Calculated properties

* monoclinic Ni₂PtCuCo₂Si₆ (space group Pm): r²SCAN ΔEf -0.26 eV atom⁻¹
* hexagonal Pd₂NiCo (space group P-6m2): MACE-MPA-0 (machine-learned potential) cell volume per atom 13.4 Å³/atom